DFT results

crystal & case & functional & remark & result \\
\hline
gas-phase reaction AlH2(CH3O) → AlH3 + HCHO & - & CCSD(T)//PBE0-D3(BJ) & the same calculation in ωB97M-V missed its lab check & molar reaction enthalpy at 298 K 221.8 kJ mol⁻¹ \\
gas-phase oxidative addition Mo(CH2CHCH2)Cp(CO) + Si2H6 → Mo(CH2CHCH2)(SiH3)2Cp(CO) & - & PBE0-D3(BJ)//ωB97X-D3(BJ) & the same calculation in ωB97M-V missed its lab check on transition metals' reaction enthalpies & ΔH of reaction at 298 K -165.7 kJ mol⁻¹ \\
gas-phase reaction SeHMe → Se + CH4 & - & PBE0-D3(BJ) & not checked against measurements & enthalpy change of the reaction at 298 K 147.8 kJ mol⁻¹; reaction entropy ΔSr (298 K, 1 bar) 95 J/(mol K) \\
gas-phase reaction Si(CH3)3(OC(CF3)(CHC(CF3)(O))) → Si(CH3)2(OC(CF3)(CHC(CF3)(O))) + CH3 & - & r²SCAN+rVV10//PBE0-D3(BJ) & - & molar reaction enthalpy at 298 K 118.5 kJ mol⁻¹ \\
the gas-phase reaction Al(N(CH3)2)2(iPr-amd) → AlH(N(CH3)2)(iPr-amd) + CH3NCH2 & iPr-amd: N,N'-diisopropylacetamidinate & ωB97M(2)//PBE0-D3(BJ) & not checked against measurements & molar reaction enthalpy at 298 K 164.6 kJ mol⁻¹ \\
gas-phase insertion reaction of SiH2 with RuOF4 giving RuO(SiH2F)F3 & - & CCSD(T)//ωB97X-D3(BJ) & the same calculation in ωB97M-V missed its lab check on transition metals' reaction enthalpies; a species has a lower, rearranged form & ΔH of reaction at 298 K -455.9 kJ mol⁻¹ \\
the gas-phase ligand exchange Nb(CH3)3Cl2 + AlH3 → NbH(CH3)3Cl + AlH2Cl & - & ωB97M-V//ωB97X-D3(BJ) & not checked against measurements & ΔH of reaction at 298 K -2.4 kJ mol⁻¹; reaction Gibbs energy ΔrG at 100 °C and 1 bar -11.0 kJ mol⁻¹; reaction Gibbs energy ΔrG at 200 °C and 1 bar -14.5 kJ mol⁻¹; reaction Gibbs energy ΔrG at 300 °C and 1 bar -18.1 kJ mol⁻¹; reaction Gibbs energy ΔrG at 400 °C and 1 bar -21.9 kJ mol⁻¹ \\
gas-phase reaction RuCp2 + Si(OH)4 → Ru(OSi(OH)3)Cp + CpH & second reactant: a molecular model of a silanol, in a model with no Si-H; surface modeled: silica & PW6B95-D3(BJ)//ωB97X-D3(BJ) & not checked against measurements; the new group bends back onto the metal, which a surface may not allow & ΔH of reaction at 298 K 231.8 kJ mol⁻¹ \\
the gas-phase abstraction AlH(CH3)2 + H → AlH(CH2)(CH3) + H2 & - & r²SCAN-D4//ωB97X-D3(BJ) & - & ΔH of reaction at 298 K -34.8 kJ mol⁻¹ \\
the gas-phase abstraction RhCl(CO)2 + SiCl3 → Rh(CO)2 + SiCl4 & - & r²SCAN-D4//ωB97X-D3(BJ) & the same calculation in ωB97M-V missed its lab check on transition metals' reaction enthalpies & ΔH of reaction at 298 K -46.4 kJ mol⁻¹ \\
gas-phase reaction Ti(OiPr)4 → TiH(OiPr)3 + Me2CO & - & ωB97M(2)//PBE0-D3(BJ) & not checked against measurements & enthalpy change of the reaction at 298 K 201.1 kJ mol⁻¹ \\
the gas-phase ligand exchange BBr3 + SiH2Cl2 → BBr2Cl + SiH2BrCl & - & r²SCAN-D4//ωB97X-D3(BJ) & not checked against measurements & ΔH of reaction at 298 K -5.8 kJ mol⁻¹ \\